First-principles data

1. Ca(OH)$_{2}$·H$_{2}$O (space group Pm): r2SCAN+rVV10 magnetic moment per atom 0.00 μB per atom
2. YNi$_{2}$Zn$_{2}$ (space group I4/mmm): DFT (LDA) magnetic moment per atom 0.00 μB per atom
3. RaCuO$_{2}$ (space group Cmcm): DFT-r2SCAN magnetic moment per atom 0.00 μB per atom
4. Lu$_{4}$Ir$_{7}$Ge$_{6}$ (space group Im$\bar{3}$m): DFT-r2SCAN magnetic moment per atom 0.00 μB per atom
5. RaNbO$_{3}$ (space group Pm$\bar{3}$m): DFT-r2SCAN magnetic moment per atom 0.00 μB per atom
6. BeB2C2 (space group Pm): DFT-r2SCAN magnetic moment per atom 0.00 μB per atom
7. ilmenite-type MnGeO3 (space group R-3): r2SCAN+U magnetic moment per atom 0.00 μB per atom
8. Ti$_{2}$Te (space group C2/m): DFT-PBEsol magnetic moment per atom 0.00 μB per atom
9. TlTe (space group I4/mcm): DFT-HSE06 magnetic moment per atom 0.00 μB per atom
10. Cu$_{4}$Sc$_{2}$S$_{5}$ (space group Cmc2$_{1}$): DFT-r2SCAN magnetic moment per atom 0.00 μB per atom
11. Ge$_{9}$As$_{2}$Te$_{9}$ (space group R3m): r2SCAN+rVV10 magnetic moment per atom 0.00 μB per atom
12. BeCO3 (space group Ama2): DFT-PBE magnetic moment per atom 0.00 μB per atom
13. MgCrB$_{4}$ (space group P6/mmm): DFT-r2SCAN magnetic moment per atom 0.00 μB per atom
14. CsAl$_{2}$F$_{7}$ (space group P4/mmm): DFT-r2SCAN magnetic moment per atom 0.00 μB per atom
15. CuScZrSe$_{4}$ (space group Imma): DFT-PBE magnetic moment per atom 0.00 μB per atom
16. Fe$_{2}$CuGe$_{2}$ (space group Pmma): DFT-r2SCAN magnetic moment per atom 0.00 μB per atom
17. HgReCl$_{6}$ (space group P312): r2SCAN+rVV10 magnetic moment per atom 0.00 μB per atom
18. SrMgSn (space group Pnma): DFT-HSE06 magnetic moment per atom 0.00 μB per atom
19. Ni$_{3}$Fe$_{3}$Se$_{8}$ (space group R$\bar{3}$m): DFT-r2SCAN magnetic moment per atom 0.02 μB per atom
20. Li$_{13}$Pd$_{3}$ (space group P4/m): DFT-r2SCAN magnetic moment per atom 0.00 μB per atom
21. NiAs-type TiTe: DFT-r2SCAN (remark: the magnetic order is undecided) magnetic moment per atom 0.06 μB per atom
22. CdCN2 (space group R-3m): r2SCANh magnetic moment per atom 0.00 μB per atom
23. BaBe$_{2}$Si$_{2}$O$_{7}$ (space group C2): DFT-r2SCAN magnetic moment per atom 0.00 μB per atom
24. RbKCu2F6 (space group P4/m): DFT-r2SCAN magnetic moment per atom 0.00 μB per atom
25. Ta$_{2}$Os (space group Cmcm): DFT-PBE magnetic moment per atom 0.00 μB per atom
26. K$_{2}$OsNbO$_{6}$ (space group P4/mmm): DFT-r2SCAN magnetic moment per atom 0.00 μB per atom
27. Ba$_{4}$Hg$_{5}$O$_{8}$I$_{2}$ (space group P$\bar{1}$): DFT-r2SCAN magnetic moment per atom 0.00 μB per atom
28. BaAu$_{2}$Be$_{2}$ (space group I4/mmm): DFT-PBE magnetic moment per atom 0.00 μB per atom
29. La$_{3}$Al$_{2}$I$_{2}$ (space group C2/m): DFT-PBE magnetic moment per atom 0.07 μB per atom
30. Na$_{2}$EuS$_{2}$ (space group P$\bar{3}$m1): r2SCAN+rVV10 magnetic moment per atom 1.40 μB per atom
31. Fe$_{2}$CrGe (space group I4/mmm): DFT-PBE magnetic moment per atom 0.00 μB per atom
32. Cs$_{3}$CoI$_{5}$ (space group P6$_{3}$mc): DFT-PBE magnetic moment per atom 0.00 μB per atom